DFT results

Compound & Space group & System & Functional & Plasma energy of the conductivity under 0.5 eV by DMFT [eV] \\
\hline
Fe$_{5}$Mn$_{2}$ & P$\bar{1}$ & - & r2SCAN+DMFT at 600 K with a fixed double counting, paramagnetic, from the conductivity under 0.5 eV & 4.99 \\
Fe$_{8}$GaHf$_{3}$ & P3m1 & double counting: fixed, bands: r2scan, kelvin: 600, wavelength: 5000 & r2SCAN+DMFT at 600 K with a fixed double counting, paramagnetic, from the conductivity under 0.5 eV & 4.19 \\
Co$_{5}$FeMn$_{6}$ & Immm & - & r2SCAN+DMFT at 600 K with a fixed double counting, paramagnetic, from the conductivity under 0.5 eV & 4.50 \\
Fe$_{3}$Ni$_{13}$ & P$\bar{6}$m2 & - & r2SCAN+DMFT at 600 K with a fixed double counting, paramagnetic, from the conductivity under 0.5 eV & 5.23 \\
CoNi & R$\bar{3}$m & - & r2SCAN+DMFT at 600 K with a fixed double counting, paramagnetic, from the conductivity under 0.5 eV & 6.50 \\